Calculated properties

surface-hydroxylated m-HfO2(001) (7.6 OH_br/nm²), surface Hf atom (bonded to 6 O, and to N of the adsorbate; 0.9 Å below the adsorbate-free surface's top heavy atom) beside the adsorbed product of the step O-H* + O-Hf(NMe2)3* → (O)2Hf(NMe2)2* + HNMe2 (earlier: Hf(NMe2)4 binds at O-H and loses NMe2 as HNMe2), at a coverage of 0.95/nm² by HSE06 ΔSCF on r2SCAN+rVV10 geometries (remark: its lab check passed, but had no case like this; the product may have lower forms; less sure for a transition metal in a compound) → Hf 4f7/2 BE shift from the substrate signal -0.04 eV